| Compound | Space group | System | Functional | Remark | Substitution energy [eV] |
|---|---|---|---|---|---|
| monoclinic Ga$_{6}$Al$_{2}$N$_{5}$P$_{3}$ | Cm | Si substitutional on P (Si$_{\mathrm{P}}$) (site 3 of 3), 1 in 6 | DFT-r2SCAN | doubtful | 2.10 |
| monoclinic pentavanadium octasulfide | C2/m | Sc substitutional on vanadium (Sc$_{\mathrm{V}}$) (site 1 of 3), 1 in 10 | DFT (LDA) | doubtful: it includes the strain energy of another functional's geometry | -1.82 |
| KNaCuAs | P21/m | Cd substituting for Cu, 1 in 8 | DFT-r2SCAN | - | 0.75 |
| triclinic Hg$_{6}$SSe$_{5}$ | P1 | P substitutional on Se (P$_{\mathrm{Se}}$) (site 5 of 5), 1 in 10 | BEEF-vdW | doubtful: it includes the strain energy of another functional's geometry | 1.36 |